Calculated properties

Task: estimate the HSE result for Pb4SnSSe4 [C2/m].
Answer: heat of formation -0.55 eV atom⁻¹